## 4H-silicon carbide [P6_3mc, No. 186], germanium incorporated on the carbon sublattice (Ge_C), polytype: 4H, site: C (hexagonal), charge: +1, unpaired electrons: 1, defect conc.: 1E20/cm³, free-carrier scattering: not included
PBEsol (partly with r²SCAN force constants) + T-matrix and Boltzmann transport results
remark: the same calculation in r2SCAN missed its lab check on dopants that give free carriers; the defect's scattering is probably a little low; leaves out scattering by the defect's spin or reorientation; rough, as its electronic state depends on the k-points; sensitive to a small gap between the defect's levels
average rate of phonon scattering by defects at 2 THz from bond-stiffness changes alone: 0.71 ns⁻¹
average rate of phonon scattering by defects at 3 THz from bond-stiffness changes alone: 3.8 ns⁻¹
average rate of phonon scattering by defects at 4 THz from bond-stiffness changes alone: 14 ns⁻¹
average rate of phonon scattering by defects at 6 THz from bond-stiffness changes alone: 97 ns⁻¹
average rate of phonon scattering by defects at 8 THz from bond-stiffness changes alone: 200 ns⁻¹
average rate of phonon scattering by defects at 12 THz from bond-stiffness changes alone: 94 ns⁻¹